According to RPBE//r²SCAN+rVV10, the removal of one surface atom as TiF4(g) on fluorinated TiO2(anatase)(001), 4.7 nm⁻² terminal F, loaded with 0.8 nm⁻² HF (lateral cell area of 1.28 nm²) (remark: not checked against measurements; a rebuilt layer, which a real surface needn't reach; an upper bound) has an energy cost of removal at the easiest site found, with any ligands abstracted from the surface of 2.21 eV.
According to RPBE//r²SCAN+rVV10, the removal of one surface atom as InBr3(g) on Br-covered InP(110) at a coverage of 4.1 Br atoms/nm², starting from the clean surface (lateral cell area of 1.47 nm²) (remark: not checked against measurements; a rebuilt layer, which a real surface needn't reach; an upper bound) has an energy cost of removal at the easiest site found, with any ligands abstracted from the surface of 2.13 eV.
According to RPBE//r²SCAN+rVV10, the removal of one surface atom as InBr3(g) on HBr-treated amorphous InGaZnO4 (bare before treatment, 7.7 HBr/nm² adsorbed) (lateral cell area of 1.16 nm²) (remark: not checked against measurements; a rebuilt layer, which a real surface needn't reach; an upper bound; one patch of a glass that a learned potential made) has an energy cost of removal at the easiest site found, with any ligands abstracted from the surface of 0.31 eV.
According to RPBE//r²SCAN+rVV10, the removal of one surface atom as WO2Br2(g) on (001) surface of monoclinic WO3, bare at first, then loaded with 1.8 HBr per nm² (lateral cell area of 1.08 nm²) (remark: not checked against measurements; an upper bound) has an energy cost of removal at the easiest site found, with any ligands abstracted from the surface of 1.17 eV.
According to RPBE//r²SCAN+rVV10, the removal of one surface atom as Ag(g) on Ag(111) + 4.6 N/nm² (adsorbed on the bare surface) (lateral cell area of 0.86 nm²) (remark: not checked against measurements; a rebuilt layer, which a real surface needn't reach; an upper bound; r2SCAN+rVV10's magnetism here may be an artefact) has an energy cost of removal at the easiest site found, with any ligands abstracted from the surface of 1.36 eV.
At the rev-vdW-DF2//r²SCAN+rVV10 level, the removal of one surface atom as SiBr3(g) on initially bare Si(111), with adatoms and rest atoms (2×2), after adsorbing 10.4 Br per nm² (1.53 nm² cell) (remark: not checked against measurements; a rebuilt layer, which a real surface needn't reach; an upper bound) shows an energy cost of removal at the easiest site found, with any ligands abstracted from the surface of 1.97 eV.
At the r²SCAN+rVV10 level, the removal of one surface atom as H2O(g) on rearranged form of bare monoclinic ZrO2(001), after adsorbing 5.6 HCl per nm² (1.07 nm² cell) (remark: not checked against measurements; a rebuilt layer, which a real surface needn't reach; an upper bound) shows an energy cost of removal at the easiest site found, with any ligands abstracted from the surface of 1.66 eV.
At the r²SCAN+rVV10 level, the removal of one surface atom as AlF3(g) on HF-treated Al2O3(1-102) (alpha phase, bare before treatment, 12.3 molecules adsorbed per nm²) (lateral cell area of 1.22 nm²) (remark: not checked against measurements; a rebuilt layer, which a real surface needn't reach; an upper bound) shows an energy cost of removal at the easiest site found, with any ligands abstracted from the surface of 2.90 eV.
At the RPBE//r²SCAN+rVV10 level, the removal of one surface atom as GeS(g) on Ge(100)-p(2×2) + 9.4 S/nm², adsorbed on the bare buckled-dimer surface (lateral cell area of 1.28 nm²) (remark: not checked against measurements; a rebuilt layer, which a real surface needn't reach; an upper bound) shows an energy cost of removal at the easiest site found, with any ligands abstracted from the surface of 1.75 eV.
According to r²SCAN+rVV10, the removal of one surface atom as H2O(g) on amorphous Si2N2O with 1.7 NH2, 3.4 OH and 3.4 NH per nm², after adsorbing 5.1 HF per nm² (1.18 nm² cell) (remark: not checked against measurements; a rebuilt layer, which a real surface needn't reach; an upper bound; one patch of a glass that a learned potential made; the starting surface has a lower form) has an energy cost of removal at the easiest site found, with any ligands abstracted from the surface of 1.19 eV.
At the r²SCAN+rVV10 level, the removal of one surface atom as GaBr(g) on surface formed by adsorbing HBr on bare GaAs(110) at an areal density of 0.7 nm⁻² (lateral cell area of 1.35 nm²) (remark: not checked against measurements; an upper bound) shows an energy cost of removal at the easiest site found, with any ligands abstracted from the surface of 2.90 eV.
At the RPBE//r²SCAN+rVV10 level, the removal of one surface atom as NH3(g) on GaN(0001) with 75% of the surface Ga atoms terminated by NH2 and 25% by NH3, after adsorption of 1.0 HCl/nm² (lateral cell area of 1.05 nm²) (remark: not checked against measurements; a rebuilt layer, which a real surface needn't reach; an upper bound; the polar slab has an unscreened field) shows an energy cost of removal at the easiest site found, with any ligands abstracted from the surface of 0.18 eV.
At the HSE06//r²SCAN+rVV10 level, the removal of one surface atom as SiF(g) on (11-20) face of 4H-SiC, initially bare, after adsorbing 3.7 HF per square nanometre (lateral cell area of 1.07 nm²) (remark: not checked against measurements; an upper bound) shows an energy cost of removal at the easiest site found, with any ligands abstracted from the surface of 9.42 eV.
According to HSE06//r²SCAN+rVV10, the removal of one surface atom as H2O(g) on initially clean bixbyite Y2O3(111) after adsorption of 4.6 HBr/nm² (lateral cell area of 1.94 nm²) (remark: not checked against measurements; a rebuilt layer, which a real surface needn't reach; an upper bound) has an energy cost of removal at the easiest site found, with any ligands abstracted from the surface of 1.28 eV.
At the RPBE//r²SCAN+rVV10 level, the removal of one surface atom as Co(g) on pristine CoSi2(111) slab with Si-Co-Si trilayer termination after N adsorption at 0.9 per nm² (lateral cell area of 1.10 nm²) (remark: not checked against measurements; a rebuilt layer, which a real surface needn't reach; an upper bound; r2SCAN+rVV10's magnetism here may be an artefact) shows an energy cost of removal at the easiest site found, with any ligands abstracted from the surface of 5.00 eV.
At the RPBE//r²SCAN+rVV10 level, the removal of one surface atom as W(g) on W(110) + 1.2 N/nm² (adsorbed on the bare surface) (lateral cell area of 0.85 nm²) (remark: not checked against measurements; an upper bound) shows an energy cost of removal at the easiest site found, with any ligands abstracted from the surface of 8.67 eV.